Simulation summary

We ran TPSS on ordered Zr0.5Ti0.5Si2 (C2/m, monoclinic) and found that its density of states N(E) averaged over approximately EF ± 0.4 eV is 0.307 states/eV per atom. We ran TPSS on HfNb2O9Pb3 (Cmmm, orthorhombic) (-1% biaxial strain in the (100) plane) and found that its density of states N(E) averaged over approximately EF ± 0.4 eV is 0.280 states/eV per atom. When Mo3ReS8 (Pmm2) (+1.5% uniaxial strain along [100]) is calculated with GFN1-xTB (tight binding) (remark: doubtful: it relaxed to a cell whose proportions differ from the given one's by over 8%), the density of states N(E) averaged over approximately EF ± 0.4 eV is 0.225 states/eV per atom, the strain energy per atom is 1.456 meV atom⁻¹ and the tension-positive uniaxial stress is 1.660 GPa. When Co9Ta2W (R3m, rhombohedral) (-0.75% uniaxial strain along [11-20]) is calculated with DFT-PBEsol, the density of states N(E) averaged over approximately EF ± 0.4 eV is 0.969 states/eV per atom, the strain energy per atom is 0.841 meV atom⁻¹ and the tension-positive uniaxial stress is -3.066 GPa. We ran optB88-vdW on WMo2ReSe8 (Pmm2) and found that its density of states N(E) averaged over approximately EF ± 0.4 eV is 0.237 states/eV per atom. When AgAlTe2 (silver aluminum telluride) (Pm, monoclinic) (+1.5% uniaxial strain along [100]) is calculated with DFT (LDA) (remark: doubtful: the average over energy may be far from the value at the Fermi level itself, and can even change the other way), the density of states N(E) averaged over approximately EF ± 0.4 eV is 0.472 states/eV per atom. We ran DFT-r2SCAN on Mo2N3V (P63/mmc, hexagonal) and found that its density of states N(E) averaged over approximately EF ± 0.4 eV is 0.454 states/eV per atom. We ran DFT-PBE on HfNbO8Ti2 (Cmm2, orthorhombic) (remark: doubtful) and found that its density of states N(E) averaged over approximately EF ± 0.4 eV is 0.340 states/eV per atom and its spin polarization around the Fermi energy is 51.40 %. When GePtS2Se2 (P3m1) (+3% biaxial strain in the (0001) plane) is calculated with r²SCAN+rVV10 (remark: doubtful: the average over energy may be far from the value at the Fermi level itself, and can even change the other way), the density of states N(E) averaged over approximately EF ± 0.4 eV is 0.161 states/eV per atom. We ran DFT (LDA) on ordered Ni2Ge0.5Si0.5 (Pmc21, orthorhombic) and found that its density of states N(E) averaged over approximately EF ± 0.4 eV is 0.431 states/eV per atom. We ran DFT-PBEsol on ordered Hf0.125Ti0.875Si (Pmmm, orthorhombic) and found that its density of states N(E) averaged over approximately EF ± 0.4 eV is 0.585 states/eV per atom. We ran DFT-PBE on Ni3Pt (C2/m, monoclinic) (spins ferromagnetic) and found that its density of states N(E) averaged over approximately EF ± 0.4 eV is 1.499 states/eV per atom, its spin polarization around the Fermi energy is -59.63 % and its max. atomic spin moment ms is 0.762 μ_B. We ran DFT-PBE on Cd2Ti (P63/mmc, hexagonal) (on the lattice of TiZn2) (remark: doubtful) and found that its density of states N(E) averaged over approximately EF ± 0.4 eV is 0.689 states/eV per atom and its max. atomic spin moment ms is 0.796 μ_B. When Ca2Mn2N (P4/mmm, tetragonal) (-1% biaxial strain in the (001) plane) is calculated with r²SCAN+rVV10, the density of states N(E) averaged over approximately EF ± 0.4 eV is 0.617 states/eV per atom. We ran DFT-PBE on Hf3Ti5Si8 (Pm) (remark: doubtful: the average over energy may be far from the value at the Fermi level itself, and can even change the other way) and found that its density of states N(E) averaged over approximately EF ± 0.4 eV is 0.390 states/eV per atom. We ran DFT (LDA) on ordered Zr0.25Ti1.75N (Cm, monoclinic) (-2% biaxial strain in the (001) plane) and found that its density of states N(E) averaged over approximately EF ± 0.4 eV is 0.529 states/eV per atom. We ran rVV10+SOC on W2AlN3 (P3m1) and found that its density of states N(E) averaged over approximately EF ± 0.4 eV is 0.541 states/eV per atom. We ran revPBE on WO2 (tungsten dioxide) (P21/c, monoclinic) and found that its density of states N(E) averaged over approximately EF ± 0.4 eV is 0.230 states/eV per atom. We ran DFT-PBE on ordered W0.5Mo0.5N (P3m1, trigonal) and found that its density of states N(E) averaged over approximately EF ± 0.4 eV is 0.463 states/eV per atom. We ran PW91 on W2C (Pbcn) (+2.4% uniaxial strain along [001]) and found that its density of states N(E) averaged over approximately EF ± 0.4 eV is 0.494 states/eV per atom, its strain energy per atom is 8.546 meV atom⁻¹ and its tension-positive uniaxial stress is 8.970 GPa. We ran SCAN on C7GePb8 (P3m1, trigonal) and found that its density of states N(E) averaged over approximately EF ± 0.4 eV is 0.185 states/eV per atom. When TaMo3S6Se2 (Imm2) (-1% uniaxial strain along [100]) is calculated with GFN1-xTB (tight binding), the density of states N(E) averaged over approximately EF ± 0.4 eV is 0.358 states/eV per atom. We ran DFT (LDA) on TiNbS4 (P21/c) and found that its density of states N(E) averaged over approximately EF ± 0.4 eV is 0.476 states/eV per atom. We ran DFT-PBE on Cu2NiTi3S8 (R-3m) (+0.8% biaxial strain in the (0001) plane) and found that its density of states N(E) averaged over approximately EF ± 0.4 eV is 0.412 states/eV per atom, its spin polarization around the Fermi energy is 11.71 %, its max. atomic spin moment ms is 0.816 μ_B, its strain energy per atom is 0.933 meV atom⁻¹ and its average of the two in-plane principal stresses (tension taken as positive) is 1.171 GPa.